compound, case, method, average Al-N bond distance [Å], average Al-C bond distance [Å], shortest C···H contact between neighbouring molecules [Å], closest intermolecular H···H contact [Å], shortest N···H contact between neighbouring molecules [Å]
solid Al2(C9H14N2)2(Me)2 (C9H14N2 has SMILES CC(C)(C)[N-]Cc1ccc[n-]1), "molecular crystal, space group P21/c, Z = 4 in the primitive cell", rev-vdW-DF2, 1.940, 1.964, 2.63, 2.19, 2.73